The Cl–Be complex (Cl_C–Be_Si) in 4H-SiC (P6_3mc, hexagonal) (4H polytype, charge 0, spin 1/2, on the hexagonal site of C and the quasi-cubic site of Si, about C1 symmetry, nucleus: Si with 3 C at 1.83 Å, 1 Cl at 2.50 Å and 3 Si at 2.63 to 2.65 Å, with the most spin) was studied in DD-PBE0 on HSE06 geometries (remark: the isotropic part lacks core polarization), where its ²⁹Si Fermi contact term equals -95.3 MHz and its anisotropic part b of the silicon-29 hyperfine interaction (where A∥ = a + 2b) equals -44.1 MHz.